{"formula": "first intermediate (IM1) of the aqueous ZrF3-OZr(OH)3 + HF reaction (Zr–O cleavage, ZrO2 cluster model)", "case": "3 further explicit waters, etchant at 1 mol/L, a path on which the metal first binds the new group; at this point: with the bond whole and a new group other than water on the metal", "xc": "ωB97M-V/SMD//B3LYP-D4", "Zr(central)–O(leaving) Wiberg index": 0.91, "partial charge on the central Zr from IAO population analysis [e]": 1.82, "q_IAO(leaving O) [e]": -0.81}
{"formula": "the first transition state in the aqueous cleavage of the Zr-O bond of ZrF3-OSi(OH)3 (a cluster model of a silicate of Zr) by H3PO4", "case": "3 further explicit waters, etchant at 1 mol/L, a path on which the metal first binds the new group; at this point: Zr-O forms", "xc": "ωB97M-V/SMD//B3LYP-D4", "Zr(central)–O(leaving) Wiberg index": 0.69, "partial charge on the central Zr from IAO population analysis [e]": 1.87, "q_IAO(leaving O) [e]": -0.97, "Wiberg bond index of the forming Zr–O bond": 0.08}